{"formula": "ordered PbSe0.8Te0.2", "sg": "No. 139", "xc": "HISS", "computed Eg [eV]": 0.73}
{"formula": "Sc4InBiN2", "sg": "No. 187", "xc": "PET-MAD-S 1.6 (machine-learned potential)", "V/N [Å³/atom]": 17.3}
{"formula": "SnPt2Se6", "case": "In substituting for Sn in a sheet, 1 in 4", "xc": "HSE12s", "conduction band minimum below the vacuum level [eV]": 6.21}
{"formula": "scheelite strontium tungstate", "xc": "HISS", "computed smallest valence-to-conduction band gap at the same k-point [eV]": 6.968}